Computed values

[r²SCAN] Cd2Zn3SSe4 (C2), neutral Se-on-S antisite, 40-atom cell, from the pure elements: ΔEf = 0.22 eV
[GGA-PBEsol] TiFe2Ga (Fm-3m), neutral Ga vacancy, 32-atom cell, from the pure elements: ΔEf = 4.41 eV
[r2SCAN+SOC] cubic Rh₇V (Fm3̄m, No. 225), neutral Vac_Rh center (next to 10 Rh and 2 V), supercell of 32 atoms, under rhodium-rich conditions (remark: doubtful): ΔEf = 2.17 eV
[r²SCAN] Ni2Cu4Al9 (P-3m1), neutral Al-on-Cu antisite (next to 8 Al and 3 Cu), 45-atom cell, from the pure elements: ΔEf = 2.10 eV
[r²SCAN] tetragonal Pd₉TaY₂ (P4/mmm, No. 123), neutral V_Pd center (site 4 of 4), 24-atom simulation cell, with respect to the elemental phases: ΔEf = 2.21 eV
[HSE06] MgScPdNi (F-43m), neutral Mg vacancy, 32-atom cell, from the pure elements (remark: doubtful: it includes the strain energy of another functional's geometry): ΔEf = 2.22 eV
[LDA] trigonal GaIn₅As₆ (P3m1, No. 156), neutral V_In center (site 4 of 5), 36-atom simulation cell, with respect to the elemental phases (remark: doubtful: it includes the strain energy of another functional's geometry): ΔEf = 3.51 eV
[HSE06] rhombohedral AlGa₂BAs₄ (R3m, No. 160), neutral V_Al center, 72-atom simulation cell, with respect to the elemental phases (remark: doubtful: it includes the strain energy of another functional's geometry): ΔEf = 3.98 eV
[SevenNet-0 (machine-learned potential)] Hf6CN (P-31c), neutral C interstitial, 32-atom cell, from the pure elements: ΔEf = -2.08 eV
[PET-MAD-S 1.6 (machine-learned potential)] In12GaSn3 (P4/mmm), neutral Sn-on-In antisite (site 5 of 5), 32-atom cell, from the pure elements: ΔEf = 0.22 eV
[PET-OMat-S (machine-learned potential)] cubic Ni₃Sb (Pm3̄n, No. 223), neutral Sb_Ni center, supercell of 32 atoms, under nickel-rich conditions: ΔEf = 1.76 eV
[PET-OMAD-S (machine-learned potential)] trigonal ZrHfCN (P3m1, No. 156), neutral Hf_Zr center (site 2 of 3), 36-atom simulation cell, with respect to the elemental phases: ΔEf = -0.10 eV
[LDA] triclinic GaPOS₃ (P1, No. 1), neutral P_Ga center, 36-atom simulation cell, with respect to the elemental phases (remark: doubtful: it includes the strain energy of another functional's geometry): ΔEf = 2.82 eV
[PBEsol+D3(BJ)] cubic NaCs₂AsBr₆ (Fm3̄m, No. 225), neutral V_Cs center, 30-atom simulation cell, with respect to the elemental phases (remark: doubtful: it includes the strain energy of another functional's geometry): ΔEf = 6.04 eV
[r²SCAN] tetragonal GaRh₂V (I4/mmm, No. 139), neutral Vac_V center, 32-atom simulation cell, with respect to the elemental phases: ΔEf = 1.70 eV
[r²SCAN] monoclinic SnHfCd₄O₈ (P2/m, No. 10), neutral Cdᵢ center, 28-atom simulation cell, with respect to the elemental phases (remark: doubtful): ΔEf = 4.47 eV
[HSE06] tetragonal GaAu₄Ba₂Ge₃ (P4̄m2, No. 115), neutral V_Ba center, 30-atom simulation cell, with respect to the elemental phases (remark: doubtful: it includes the strain energy of another functional's geometry): ΔEf = 3.79 eV
[r2SCAN+SOC] monoclinic CrZr₁₀Sb₄As (C2, No. 5), neutral As_Sb center, 32-atom simulation cell, with respect to the elemental phases (remark: doubtful: it includes the strain energy of another functional's geometry): ΔEf = -0.46 eV
[GGA-PBEsol] monoclinic Zn₂Pb₃S₅ (Cm, No. 8), neutral V_S center (site 1 of 5), 30-atom simulation cell, with respect to the elemental phases: ΔEf = 3.31 eV
[MS1] MgZrPdCu (F-43m), neutral Zr vacancy, 32-atom cell, from the pure elements (remark: doubtful: it includes the strain energy of another functional's geometry): ΔEf = 2.90 eV
[HSE06] HfGe2SiO8 (C2/m), neutral Hf-on-Ge antisite, 24-atom cell, from the pure elements (remark: doubtful): ΔEf = -4.75 eV
[r2SCAN+D3(BJ)-ATM] trigonal Bi₂Ca₃Sb (P3̄1m, No. 162), neutral V_Bi center, 36-atom simulation cell, with respect to the elemental phases (remark: doubtful): ΔEf = 0.93 eV
[SevenNet-l3i5 (machine-learned potential)] tetragonal AlPd₆Mn (P4/mmm, No. 123), neutral Al_Mn center, 32-atom simulation cell, with respect to the elemental phases: ΔEf = -1.19 eV
[MACE-MPA-0 (machine-learned potential)] skutterudite RhP₃, neutral Arᵢ center, supercell of 32 atoms, under rhodium-rich conditions: ΔEf = 1.04 eV